Calculations on C2H9N4O4P (Cc) with LDA (remark: doubtful: it includes the strain energy of another functional's geometry) yield an enthalpy of formation of -1.0 eV atom⁻¹. With LDA, we obtain for CI3F (Pnma) (remark: doubtful: it includes the strain energy of another functional's geometry) an enthalpy of formation of -0.3 eV atom⁻¹. With PBEsol, we obtain for Cu4 Nb1 (R-3m) an enthalpy of formation of 0.1 eV atom⁻¹. Calculations on Pd3 Se4 (C2/m) with PBEsol yield an enthalpy of formation of -0.3 eV atom⁻¹. Calculations on Au1 Ga1 Sr1 (Pnma) with PBEsol yield an enthalpy of formation of -0.7 eV atom⁻¹. Calculations on Pt2NiAl3 (P-4m2) with PET-OMat-S (machine-learned potential) yield an enthalpy of formation of -0.7 eV atom⁻¹. With PBE, we obtain for B3 Fe1 Mn3 (Cmcm) an enthalpy of formation of -0.4 eV atom⁻¹. Calculations on Cd5 Hg1 S2 Te4 (P3m1) with PET-OMat-S (machine-learned potential) yield an enthalpy of formation of -0.4 eV atom⁻¹.